Simulation summary

| crystal | space group | system | method | remark | result |
|---|---|---|---|---|---|
| Li2SiTe2Se | Cmc2_1 | - | HSE06 | - | calculated minimum direct band gap 2.37 eV; calculated band-gap energy (incl. SOC) 2.17 eV |
| ZrGa2Se2S2 | P3m1 | - | HSE06 | - | calculated minimum direct band gap 1.79 eV; calculated band-gap energy (incl. SOC) 1.30 eV; D_calc 3.97 g/cm3; energy relative to the most stable decomposition products 4 meV per atom |
| In3AsSe3 | R3m | - | HSE06 | - | calculated minimum direct band gap 1.40 eV; calculated band-gap energy (incl. SOC) 1.32 eV |
| InZn3LiS5 | P1 | - | HSE06 | - | calculated minimum direct band gap 3.05 eV; calculated band-gap energy (incl. SOC) 3.03 eV |
| BSb | F-43m | - | HSE06 | - | calculated minimum direct band gap 3.54 eV |
| Cd27Te23Se4 | F-43m | - | r2SCAN+rVV10 | - | calculated minimum direct band gap 0.47 eV |
| Li3TaSe4 | I-43m | - | r2SCAN+rVV10 | - | calculated minimum direct band gap 1.61 eV |
| Nb2CuF14 | C2 | - | HSE06 | - | calculated minimum direct band gap 2.54 eV; calculated band-gap energy (incl. SOC) 2.48 eV |
| Nd3La5O12 | I2_13 | - | HSE06 | 4f levels left out | calculated minimum direct band gap 5.21 eV; calculated band-gap energy (incl. SOC) 5.09 eV |
| In19CuBi12O48 | P-1 | - | HSEsol | - | calculated minimum direct band gap 2.00 eV; calculated band-gap energy (incl. SOC) 1.90 eV; D_calc 8.04 g/cm3; energy relative to the most stable decomposition products 115 meV per atom |
| BaMg5Nb5O17(PO4) | P1 | no spin | r2SCANh | - | calculated minimum direct band gap 4.98 eV; D_calc 4.16 g/cm3 |
| TiCl2 | P6_3/mmc | - | HSE06 | - | calculated minimum direct band gap 1.36 eV |
| K2SiO3 | Cmcm | nonmagnetic calculation | r2SCAN | - | calculated minimum direct band gap 4.62 eV |
| AlMgRbP2 | P2/c | - | HSE06 | - | calculated minimum direct band gap 2.29 eV; calculated band-gap energy (incl. SOC) 2.29 eV |
| PbSiO3 | C2/c | - | HSE06 | - | calculated minimum direct band gap 4.42 eV; calculated band-gap energy (incl. SOC) 4.04 eV |
| MgBa2O2F2 | I4/mmm | - | r2SCAN | - | calculated minimum direct band gap 2.74 eV |
| GeSi3 | R-3m | - | HSE06 | - | calculated minimum direct band gap 0.96 eV; calculated band-gap energy (incl. SOC) 0.92 eV |
| Ti2Rb2O5 | C2/m | - | HSE06 | - | calculated minimum direct band gap 5.15 eV; calculated band-gap energy (incl. SOC) 5.15 eV |
| Li4GeSiO6 | Pmn2_1 | - | HSE06 | - | calculated minimum direct band gap 6.44 eV; calculated band-gap energy (incl. SOC) 6.24 eV |
| Mo4Cu2Sr3O16 | P-1 | - | HSE06 | - | calculated minimum direct band gap 2.64 eV; D_calc 4.70 g/cm3; energy relative to the most stable decomposition products 34 meV per atom |
| AlZnMgCuSe4 | I-4 | - | HSE06 | - | calculated minimum direct band gap 2.53 eV |
| davemaoite (CaSiO3) | Pm-3m | - | HSE06 | - | calculated minimum direct band gap 6.93 eV |
| Bi12TeO20 | I23 | - | r2SCAN+rVV10 | - | calculated minimum direct band gap 1.49 eV |
| AlZnLa3SeS6 | P6_3 | - | HSE06 | - | calculated minimum direct band gap 2.86 eV; calculated band-gap energy (incl. SOC) 2.61 eV |